DFT (LDA) predicts that PbSi$_3$Ge$_4$ (No. 160) has a computed band gap of 0.00 eV.